Simulation summary

With HSE, we obtain for monoclinic ordered GaAs0.5Sb0.5(100) surface [P21] (slab thickness = 11.4 Å) a work function φ of 4.52 eV.
With GGA-PBEsol, we obtain for trigonal Al2 Hf2 Ni3 Pd1(11-20) surface [P3m1] (slab thickness = 10.2 Å) a work function φ of 4.49 eV.
With HSE, we obtain for the (0001) surface of V4Mo3 [R-3m] (12.4 Å film) a work function φ of 3.87 eV.
Calculations on the (11-20) surface of Hf3ZrN3 [R3m] (8.0 Å film) with GGA-PBEsol yield a work function φ of 3.47 eV.
Calculations on rhombohedral F6 Pd1 Rb1(11-20) surface [R-3m] (slab thickness = 7.7 Å) with r²SCAN yield a work function φ of 9.13 eV.
Calculations on the (10-10) surface of KNa2 [P63/mmc] (6.3 Å film) with GGA-PBEsol yield a work function φ of 2.53 eV.
With DFT-LDA, we obtain for the (101) surface of Zr4RuRh [P4/mmm] (15.6 Å film) a work function φ of 3.30 eV.
With MS0, we obtain for tetragonal Al1 Ca1 Ga2 Mg1(100) surface [I-4m2] (slab thickness = 4.2 Å) (remark: doubtful) a work function φ of 3.29 eV.
Calculations on tetragonal C1 Ge2(110) surface [I41/amd] (slab thickness = 7.4 Å) with r²SCAN yield a work function φ of 5.20 eV.
Calculations on a thin film exposing the (10-10) face of Ag5 Al1 (~9 Å slab cut parallel to {11-20} of the hexagonal parent structure, with Au occupying the outermost Ag sites) with vdW-DF3-opt1 yield a work function φ of 5.13 eV.
Calculations on tetragonal As2 Pd7 Zr1(100) surface [I4/mmm] (slab thickness = 8.1 Å) with GGA-PBEsol yield a work function φ of 4.58 eV.
Calculations on a thin film exposing the (101) face of Al1 Hf5 Pb2 (thickness ≈ 7 Å, Ge substituted for the outermost Pb) with GGA-PBEsol yield a work function φ of 3.73 eV.
With r²SCAN, we obtain for the (110) surface of NiAuSn6 [C2/m] (9.9 Å film) a work function φ of 4.32 eV.
With GGA-PBEsol, we obtain for a thin film exposing the (001) face of Au5 Pd4 (thickness ≈ 12 Å, indexed as {100} in the underlying cubic cell, Zn substituted for the outermost Au) a work function φ of 4.89 eV.
With r²SCAN+SOC, we obtain for hexagonal In1 Pd2 Ti1(10-10) surface [P63/mmc] (slab thickness = 7.6 Å) a work function φ of 4.44 eV.
Calculations on tetragonal Mo3 Ta1 Ti2(110) surface [P4mm] (slab thickness = 4.4 Å) with BEEF-vdW yield a work function φ of 4.61 eV.
With r²SCAN, we obtain for a thin film exposing the (10-11) face of Cr6 Ta7 (thickness ≈ 8 Å, Co substituted for the outermost Cr) (remark: doubtful) a work function φ of 4.19 eV.
Calculations on monoclinic Ge2 In4 Sr3(110) surface [C2/m] (slab thickness = 12.9 Å) with GGA-PBEsol yield a work function φ of 3.55 eV.
Calculations on rhombohedral Au1 K5 P2(11-20) surface [R-3m] (slab thickness = 8.3 Å) with vdW-DF2 yield a work function φ of 2.14 eV.
Calculations on tetragonal Al5 W2(100) surface [P4/mbm] (slab thickness = 13.7 Å) with HSE yield a work function φ of 4.65 eV.
With GGA-PBEsol, we obtain for tetragonal ordered LaAs0.5Sb0.5(110) surface [P4/mmm] (slab thickness = 15.7 Å) a work function φ of 3.90 eV.
With r²SCAN, we obtain for monoclinic Pd5 S2(001) surface [C2/c] (slab thickness = 10.7 Å) a work function φ of 5.16 eV.
With r²SCAN, we obtain for orthorhombic Ir1 Rh1(010) surface [Pmmn] (slab thickness = 11.4 Å) a work function φ of 5.39 eV.
Calculations on hexagonal C2 P1 Sn1 Ta4(11-20) surface [P-6m2] (slab thickness = 8.1 Å) with GGA-PBEsol yield a work function φ of 4.22 eV.
Calculations on tetragonal Co8 In1(001) surface [I4/mmm] (slab thickness = 3.6 Å) with GGA-PBEsol yield a work function φ of 4.54 eV.
Calculations on a thin film exposing the (100) face of In1 Pd2 Y2 (thickness ≈ 8 Å, Ge substituted for the outermost Pd) with HSE yield a work function φ of 3.51 eV.
Calculations on cubic Al1 Au2 Ti1(110) surface [Fm-3m] (slab thickness = 4.5 Å) with HSE yield a work function φ of 4.32 eV.
With GGA-PBEsol, we obtain for the (11-20) surface of SrCuBi [P-6m2] (13.6 Å film) a work function φ of 3.45 eV.
Calculations on the (001) surface of VSiO3 [C2/c] (9.9 Å film) with r²SCAN+D3(BJ)-ATM (remark: not the ground state) yield a work function φ of 4.04 eV.
With r²SCAN, we obtain for the (010) surface of BaRh2In5 [Immm] (7.8 Å film) a work function φ of 3.68 eV.
With GGA-PBEsol, we obtain for tetragonal Ga1 La2 Pd1(110) surface [P4/mmm] (slab thickness = 5.1 Å) a work function φ of 2.62 eV.
Calculations on the (110) surface of HfPd2Au [P4/mmm] (4.8 Å film) with r²SCAN+SOC yield a work function φ of 4.47 eV.